First-principles data

| Compound | Space group | System | Method | Remark | Result |
|---|---|---|---|---|---|
| InGaScAs3 | I4mm | - | MACE-MPA-0 (machine-learned potential) | - | wavenumber of the lowest-lying optical phonon at the Brillouin zone centre (negative if imaginary) 37.30 cm⁻¹ |
| tetragonal Sr<sub>2</sub>TiRuO<sub>6</sub> | P4/mmm, tetragonal | at 10 gigapascals | r²SCAN | doubtful | mean atomic volume 11.6 A^3/atom |
| hexagonal CaZnPF | P-6m2, hexagonal | at 6 gigapascals | r²SCAN | - | mean atomic volume 21.2 A^3/atom |
| TiTaRu2 | P4/mmm | -1% uniaxial strain along [001] | GGA-PBEsol | - | mean ε<sub>trans</sub> 0.474 % |
| hexagonal CaMnN<sub>2</sub> | P6<sub>3</sub>/mmc, hexagonal | biaxially strained by +1% in the (11-20) plane | GGA-PBE | - | lattice constant a 3.101 Å; lattice parameter c 10.73 Å; density 4.608 g/cc; ⟨d<sub>NN</sub>⟩ 2.151 Å; minimum first-shell coordination distance d<sub>min</sub> of Mn 2.062 Å; longest Mn bond length in the first coordination shell 2.082 Å |
| trigonal In<sub>3</sub>GaSb<sub>4</sub> | P3m1, trigonal | biaxially strained by +3% in the (0001) plane | GGA-PBEsol | doubtful | density of states within about 0.2 eV of the Fermi energy 0.049 states/eV per atom; E(ε) − E(0) 16.38 meV/atom |
| trigonal Nb<sub>2</sub>VCN<sub>2</sub> | P-3m1, trigonal | - | SevenNet-0 (machine-learned potential) | - | mean atomic volume 10.5 A^3/atom |
| monoclinic TiNb<sub>5</sub>W<sub>2</sub>C<sub>4</sub> | Pm, monoclinic | under uniaxial strain of +1.6% in the [001] direction, other dimensions fixed | GGA-PBEsol | - | density of states within about 0.4 eV of the Fermi energy 0.436 states/eV per atom; E(ε) − E(0) 4.260 meV/atom; stress along the uniaxial loading direction (positive for tension) 6.989 GPa |